First-principles data

Iron on the silicon site in 4H-SiC (P6_3mc, hexagonal) (4H polytype, charge +1, spin 3/2, on the hexagonal site of Si, about C3v symmetry, nucleus: C with 3 Si at 1.89 to 1.91 Å and 1 Fe at 1.95 Å, 1.95 Å from the atom with the most spin, mean of 3 alike) was studied in HSE06 (remark: the ground state is unsure), where its A(¹³C) principal value (smallest in magnitude) equals -2.04 MHz, its ¹³C hyperfine principal value A_2 (intermediate in magnitude) equals -5.13 MHz, its principal ¹³C hyperfine coupling constant of largest magnitude equals -17.8 MHz and its core-polarization contribution to the ¹³C isotropic hyperfine coupling constant equals 6.23 MHz.